First-principles data

formula; space group; functional; result; experiment
B12 La1 Sn1; P4/mmm; GGA-PBEsol; "density 4.486 g/cm³; mean distance to the nearest neighbour 1.864 Å; lattice constant a 4.151 Å; lattice constant c 8.321 Å; mean distance from the Sn site to its 24 nearest neighbours 3.060 Å"; -
trilithium arsenide (Li₃As); P6₃/mmc; GGA-PBEsol; "density 2.533 g/cm³; mean distance to the nearest neighbour 2.527 Å; lattice constant a 4.330 Å; lattice constant c 7.730 Å; mean distance from the As site to its 11 nearest neighbours 2.684 Å"; density = 2.42 g/cm³ (hexagonal, calculated from crystal structure), a = 4.377, c = 7.801 Å (Na3As type)